Computed values

gaseous Se(SiMe3)Cl⁻ (doublet, anion of: chloro(trimethylsilyl)selenium) was studied in ωB97X-D3(BJ), where its Hirshfeld charge on the Se atom equals -0.29 e, its Hirshfeld charge on the trimethylsilyl ligand equals -0.20 e, its Hirshfeld charge on the Cl atom equals -0.51 e, its Hirshfeld spin population on the Se atom equals 0.65, its Hirshfeld spin population on the trimethylsilyl ligand equals 0.06 and its Hirshfeld spin population on the Cl atom equals 0.29.

monoclinic (P21/c) ZrO2 with Zn on 3.12% of the cation sites and compensating vacancies on 1.56% of the O sites (clamped to the polar phase's (001) plane at -2% biaxial strain, in its own lowest orientation, one quasi-random Zr31ZnO63 cell) was studied in PBEsol (remark: not checked against measurements), where its shortest edge of the pseudocubic cell equals 4.948 Å, its middle edge of the pseudocubic cell equals 5.146 Å and its longest edge of the pseudocubic cell equals 5.373 Å.

Within TASK, an O vacancy near the interface of amorphous HfO2 on amorphous InGaZnO4 (5.1 Å into the amorphous InGaZnO4 from interface 1, at a site bonded to 2 Ga + 1 In + 1 Zn) (remark: one site in one model; shallow levels aren't counted; the defect moves or rebonds away from this site; a lower structure may be missing) is found to have a stable charge across the gap of amorphous InGaZnO4 of 2 e.

The reaction CH3S* → CH3* + S* at a full inhibitor layer of methanethiol (bound by MeSH → CH3S* + ½ H2; 6.1 per nm²) on bare Cu(111) (1.48 nm² cell) was studied in r²SCAN+rVV10, where its S-C distance at the transition state (a bond that the reaction breaks) equals 2.48 Å, its lower bound on the transition state's imaginary frequency equals 272 cm-1 and its zero-point correction to the activation barrier equals -0.07 eV.

Within r²SCAN+rVV10, an F atom (in CF2; bonded to C; one of 2 alike) of reacted CF3 (split into CF2 (on Ni) and F (on Al)) on bare NiAl(110) surface (coverage 1.08 per nm²) (remark: other products may be lower) is found to have a bond length F-C of 1.31 Å and a height above the adsorbate-free surface's top heavy atom of 2.6 Å.

Within r²SCAN, substitutional molybdenum (Mo_Ir) in face-centered cubic Ir (remark: the same calculation in PBEsol missed its lab check) is found to have a relaxation volume of 1.0 Å³, a slope of the formation energy with tensile biaxial strain in the (111) plane of -34 meV/% and a slope of the formation energy with tensile strain under uniaxial stress along [100] of -10 meV/%.

Within transition-state theory on HSE06-D3(BJ)//r²SCAN+rVV10, the etch step (*O)3SnF + H2O(g) → (*O)2SnF(OH)···*OH (H2O adding across the Sn-O back bond; Sn in place of the reacting Si atom) on α-cristobalite SiO2(101) at a single-silanol coverage of 4.9 groups/nm² (1.63 nm² cell) (remark: r2SCAN+rVV10 missed its lab check on barriers) is found to have a log10 of the rate of crossing the barrier in s⁻¹ (from the gas at 1 Torr, per free site, 250 °C) of 3.7, a log10 of the rate of crossing the barrier in s⁻¹ (from the gas at 1 Torr, per free site, 600 °C) of 3.0, a log10 of the rate constant of crossing the barrier in s⁻¹ (from the adsorbed state, 25 °C) of 3.3, a log10 of the rate constant of crossing the barrier in s⁻¹ (from the adsorbed state, 250 °C) of 7.5 and a log10 of the rate constant of crossing the barrier in s⁻¹ (from the adsorbed state, 600 °C) of 9.7.

S-substituted monoclinic HfO2(-111) (5.3 O/nm² replaced, initially bare surface) (1.31 nm² cell) was studied in r²SCAN+rVV10, where its number of broken back bonds in the cell equals 0.0.

the gas-phase ion-pair formation e⁻ + CH2NHMe → CH3NHCH⁺ + H⁻ + e⁻ (parent molecule: methylaminomethyl radical) was studied in B2GP-PLYP-D3(BJ)//ωB97X-D3(BJ) (remark: not checked against measurements), where its thermochemical threshold energy at 0 K equals 10.22 eV.

Within LC-ωPBE-D3(BJ)/SMD//B3LYP-D4 with no outer waters, the aqueous-phase ligand exchange equilibrium [Fe(H2O)6]³⁺ + C3H4N2 ⇄ [Fe(C3H4N2)(H2O)5]³⁺ + H2O (ligand, in any protonation state: imidazole) (remark: the same calculation in ωB97M-V/SMD missed its lab check; the method's mean absolute error on like measurements is 8.8 log units) is found to have a log10 of the binding constant at 25 °C of 7.0.

antipolar orthorhombic Pbca ZrO2 (clamped to the polar phase's (001) plane at -3% biaxial strain, in its own lowest orientation) was studied in LDA (remark: not checked against measurements), where its energy relative to the polar Pca21 film equals -90.1 meV per formula unit.

a single Mo adatom on Rh(111) under 3% of biaxial compression was studied in RPBE (remark: the same calculation in r2SCAN+rVV10 missed its lab check on metal adatoms), where its adsorption energy from the free atom (negative if bound) equals -4.106 eV.

the gas-phase dipolar dissociation e⁻ + Ru(CO)3(PH3) → Ru(CO)3⁻ + PH3⁺ + e⁻ was studied in r²SCAN-D4//ωB97X-D3(BJ) (remark: not checked against measurements), where its thermochemical threshold energy at 0 K equals 9.28 eV.

monoclinic (P21/c) ZrO2 with La on 6.25% of cation sites and H on 3.12% of anion sites (stress-free, one quasi-random Zr30La2O62H2 cell) was studied in HSE06 (remark: not checked against measurements), where its calculated band gap (counting any defect levels) equals 5.3 eV.

Within HSE06 at r²SCAN's lattice, a silicon–vacancy defect pair (Si_Ga–v_In) in GaInO4Zn [P2/m, #10] (Ga and Zn ordered in rows, charge -2, C1 symmetry, local vibrational mode: the 2nd highest of 4, mainly a stretch of O-Si) (remark: its lab check passed, but had no case like this) is found to have a harmonic wavenumber of 886 cm-1.

The reaction MoO2Cl2 → MoCl* + O* + O* + Cl* (in which further bonds part too) on pristine W(110) (1.13 nm² cell) was studied in r²SCAN+rVV10 (remark: not checked against measurements; other bonds change too), where its reaction energy (from the separated reactants to the adsorbed products, with the surface annealed) equals -6.31 eV.

Within r²SCAN-D4//ωB97X-D3(BJ), the gas-phase ion-pair formation e⁻ + Mo(cod)(CO)2 → Mo(CO)2⁻ + cod⁺ + e⁻ (cod: 1,5-cyclooctadiene) (remark: not checked against measurements) is found to have a thermochemical threshold energy at 0 K of 9.82 eV.

An O atom (of a hydroxyl; neighbours Ga at 1.88 Å (which has 4 O), Zn at 2.03 Å (4 O), Zn at 2.14 Å (6 O); H at 1.020 Å; 1.02 Å from the defect) at interstitial H (charge +1; as a hydroxyl; nearest metals Ga at 2.3 Å, Ga at 2.3 Å, Zn at 2.7 Å, In at 2.8 Å and Zn at 3.0 Å) in amorphous InGaZnO_x (In/Ga/Zn molar ratio 2/1/2) (1 eV broadening, energy scale calibrated to ZnO's measured peak) was studied in r²SCAN with a full core hole (remark: not checked against measurements; a learned potential made the glass), where its peak cross-section of the O K-edge absorption (1st of 3 peaks) equals 1.35 Mb, its peak cross-section of the O K-edge absorption (2nd of 3 peaks) equals 1.81 Mb and its peak cross-section of the O K-edge absorption (3rd of 3 peaks) equals 0.44 Mb.

Within scalar-relativistic r²SCAN, an isolated pair of neutral He and As atoms (lowest electronic state found, classical scattering by the repulsive part of the potential, He striking As at rest, by laboratory energy) (remark: not checked against measurements) is found to have a nuclear stopping cross section (at 105 eV) of 13.9 eV Å², a nuclear stopping cross section (at 316 eV) of 20.1 eV Å², a nuclear stopping cross section (at 1053 eV) of 25.0 eV Å² and a nuclear stopping cross section (at 3160 eV) of 27.1 eV Å².

one Re atom on a free-standing 1H-WSe2 monolayer with a top-bottom Se vacancy pair at the closest possible separation was studied in RPBE on r²SCAN+rVV10 geometries (remark: the same calculation in r2SCAN+rVV10 missed its lab check), where its energy relative to an adatom on the pristine sheet (at its deepest site) equals -3.43 eV and its energy relative to an adatom on the pristine sheet (at the transition state for passing through) equals -2.01 eV.

interstitial F in a stack of a-SiO2 between Ru(0001) electrodes, O-enriched by 1.1 per nm² (1.7 Å from the electrode's outer plane at interface 1, 10.5×10¹³ per cm²) was studied in HSE06 (remark: one site in one model; run without spin; only its sign was checked against measurements), where its shift of the electron barrier (positive if the effective work function rises) equals 0.14 eV.

Within ωB97X-D3(BJ), gaseous Si(OMe)3(OiPr) (name: isopropoxytrimethoxysilane) is found to have a Hirshfeld charge on the Si atom of 0.55 e, a Hirshfeld charge on each methoxo ligand of -0.14 e and a Hirshfeld charge on the isopropoxo ligand of -0.13 e.

Within PBEsol ΔSCF on r²SCAN+rVV10 geometries, an O atom (bonded to C, and to Mo of the surface) of intact adsorbed CoCp(CO)2 on O-covered Mo(110) (0.50 ML, threefold sites, 2×1) (coverage 0.89 per nm²) (remark: not checked against measurements) is found to have a core-level O 1s binding-energy shift (relative to O bonded to C in gaseous CoCp(CO)2, after adding the adsorbate-free surface's work function) of -2.50 eV.

Within one-shot HSE06 on r²SCAN+rVV10 orbitals and geometries, c-CeO2(110) (fluorite, Fm-3m, free-standing slab, 8 cation layers) (with 4 H2O taken up on each face per 42 Å² cell) (remark: not checked against measurements) is found to have an energy relative to the bulk cubic (fluorite, Fm-3m) phase and free H2O at 0 K of -40.6 meV per cation.

Within rev-vdW-DF2, the reaction Al(N(CH3)2)3Cl* → Al(N(CH3)2)2Cl* + N(CH3)2* on Al-terminated γ-TiAl(110) (remark: this method puts whole depositions too far uphill) is found to have a reaction energy (each species adsorbed separately) of -0.56 eV.

Within PBEsol on r²SCAN geometries, Cl on O's site (2.0 Å into the amorphous SiO2 from the electrode's outer plane; nearest its centre are Cl at 0.0 Å, Mo at 2.4 Å and Mo at 2.6 Å) in a stack of Mo(110)/a-SiO2/Mo(110) (+1.8 O/nm²) (remark: atoms' shifts narrowly missed their lab check; one small model of the interface; the stack has a lower, rebuilt form; includes a wider rearrangement of the stack; atoms move off their sites) is found to have an initial-state Si 2p binding-energy shift caused by the defect (one atom 3.5 Å from the defect's centre) of -0.06 eV, an initial-state O 1s binding-energy shift caused by the defect (one atom 3.6 Å from the defect's centre, the lower in value of 2 sorts there) of -0.49 eV, an initial-state O 1s binding-energy shift caused by the defect (mean over 2 atoms 3.6 Å from the defect's centre, the higher in value of 2 sorts there) of 0.05 eV, an initial-state O 1s binding-energy shift caused by the defect (one atom 3.7 Å from the defect's centre) of 0.05 eV, an initial-state Mo 3d binding-energy shift caused by the defect (one atom 3.7 Å from the defect's centre) of -0.07 eV and an initial-state O 1s binding-energy shift caused by the defect (mean over 2 atoms 3.8 Å from the defect's centre) of 0.20 eV.

The reaction N-Si(SiCl3)Cl2* + NH3 → N-Si(SiCl3)Cl(NH2)* + HCl (co-reactant's ligand exchange; following N-H* + Si2Cl6 → N-Si(SiCl3)Cl2* + HCl; the grafted Si is bonded to one NH of the surface; SiCl3 = trichlorosilyl) on β-Si3N4(0001) surface with 6.0 NH2/nm² and 6.0 NH/nm² (1.50 nm² cell) was studied in r²SCAN+rVV10, where its length of the new Si-N bond in the product equals 1.70 Å.

Ge-Ge bond cleavage by H3PO4 in the germanium cluster model Ge(GeH3)(OH)2-GeH3 in water (3 further explicit waters, etchant at 1 mol/L, associative path) was studied in r²SCAN-D4/SMD//B3LYP-D4 (remark: this method missed its lab check), where its Gibbs energy of the reactant complex relative to the separated reactants (25 °C) equals 0.0 kJ/mol, its Gibbs energy of the first transition state relative to the separated reactants (Ge-O forms and H transfer, 25 °C) equals 109.9 kJ/mol, its Gibbs energy of the first intermediate relative to the separated reactants (adduct, 25 °C) equals 84.7 kJ/mol, its Gibbs energy of the second transition state relative to the separated reactants (Ge-Ge breaks, 25 °C) equals 129.5 kJ/mol, its Gibbs energy of the second intermediate relative to the separated reactants (with the bond broken and a new group on the center, 25 °C) equals 111.2 kJ/mol and its Gibbs energy of the product complex relative to the separated reactants (25 °C) equals -2.7 kJ/mol.

the V_O+H complex in a-GaZnO with Ga:Zn = 1:1 (charge 0, with H bonded to Ga at 1.61 Å, Zn at 1.68 Å, and 2.57 Å from the nearest O) was studied in r²SCAN (remark: a learned potential made the glass), where its Bader charge of H equals -0.43 e.

Substitutional oxygen (O_C) in C [Fd-3m, #227] (neutral, 2 unpaired electrons) was studied in HSE06 (partly with r²SCAN force constants) + T-matrix and Boltzmann transport (remark: the same calculation in r2SCAN missed its lab check; leaves out scattering by the defect's spin or reorientation; from a small supercell, whose images affect the defect strongly), where its lattice thermal conductivity at 300 K (1e17 defects/cm³) equals 2600 W/(m K), its lattice thermal conductivity at 300 K (1e18 defects/cm³) equals 2490 W/(m K), its lattice thermal conductivity at 300 K (1e19 defects/cm³) equals 1870 W/(m K), its lattice thermal conductivity at 300 K (1e20 defects/cm³) equals 890 W/(m K) and its lattice thermal conductivity at 300 K (1e21 defects/cm³) equals 349 W/(m K).

A Cl atom (in Cl3MoO; bonded to Mo, and to Ti of the surface) of reacted MoOCl4 (split into Cl3MoO (on O and Ti) and Cl (on Ti)) on bare anatase TiO2(101) (coverage 0.86 per nm²) was studied in HSE06 ΔSCF on r²SCAN+rVV10 geometries (remark: not checked against measurements; other products may be lower), where its core-level Cl 2p3/2 binding-energy shift (relative to Cl bonded to Mo in gaseous MoOCl4) equals -1.76 eV.

Within PBEsol ΔSCF on r²SCAN geometries, an O atom (bonded to 1 Al at 1.75 Å and 3 Ru at 2.07 to 2.23 Å; 1.5 Å outside the electrode's outer plane) in a stack of Al2O3 (amorphous) between the (0001) faces of two ruthenium electrodes (remark: atoms' shifts narrowly missed their lab check; one small model of the interface; the stack has a lower, rebuilt form; the shift's zero is unsure by a few tenths of an eV) is found to have a core-level O 1s binding-energy shift (relative to the mean line 3 to 5.5 Å from the metal in the amorphous Al2O3) of -0.65 eV, an initial-state part of the O 1s shift (relative to the mean line 3 to 5.5 Å from the metal in the amorphous Al2O3) of 1.12 eV and a final-state (screening) part of the O 1s shift (relative to the mean line 3 to 5.5 Å from the metal in the amorphous Al2O3) of -1.77 eV.